{"formula": "bare W(110)", "case": "bis(cyclopentadienyl)ruthenium adsorbed, 1.13 nm² cell, gas at 10 Pa", "xc": "transition-state theory on optB88-vdW//r2SCAN+rVV10", "remark": "not checked against measurements; crowded by its periodic images; the adsorbed molecule has a nearly broken bond", "log10(θ) at adsorption-desorption equilibrium for the intact molecule, 250 °C, reactions ignored": 0.0}
{"formula": "Ru(0001) (clean surface)", "case": "RuO4 adsorbed on a full inhibitor layer of C6H6 (bound by C6H6 → C6H6*; 2.5 per nm²), less one molecule per cell,, 1.57 nm² supercell, gas pressure 10 Pa", "xc": "transition-state theory on rev-vdW-DF2//r2SCAN+rVV10", "remark": "not checked against measurements; with estimated vibrations", "log10(θ) at adsorption-desorption equilibrium for the intact molecule, 250 °C, reactions ignored": 0.0}
{"formula": "Mo(110) (clean surface)", "case": "HfCl4 adsorbed on a full inhibitor layer of bis(dimethylamino)dimethylsilane (bound by SiMe2(NMe2)2 → SiC6H17N2* + ½ H2; 2.0 per nm²), less one molecule per cell,, 1.54 nm² supercell, gas pressure 10 Pa", "xc": "transition-state theory on r2SCAN+rVV10", "remark": "not checked against measurements; with estimated vibrations", "log10(θ) at adsorption-desorption equilibrium for the intact molecule, 250 °C, reactions ignored": 0.0}
{"formula": "a-Si3N4 with 4.3 NH2/nm² and 4.3 NH/nm²", "case": "trichloro(propyl)silane adsorbed, 1.16 nm² supercell, gas pressure 10 Pa", "xc": "transition-state theory on HSE06-D3(BJ)//r2SCAN+rVV10", "remark": "not checked against measurements; one patch of a glass that a learned potential made; the slab has a lower form", "log10(θ) at adsorption-desorption equilibrium for the intact molecule, 250 °C, reactions ignored": -6.2}